a mean-field microkinetic model on optB88-vdW//rev-vdW-DF2 (worse than guessing on published processes) gives thermal ALD of Ir on Ir(111) using Ir(CH₂CHCH₂)₃ and HCHO (doses: 10 Pa for 2 s then 100 Pa for 10 s, with 5 s purges) (remark: this model missed its lab check; the precursor already loosens a ligand as it lands; the model has no sink for the precursor's carbon, so any that stays limits growth; unlimited, CVD-like growth from an endless supply of gas, with solid C favoured) a net Ir deposition per ALD cycle at 400 °C of 1.9 atoms/nm².